At the DFT (r2SCAN) level, ScNbN2 (R-3m) shows a volume of 10.9 Å³/atom.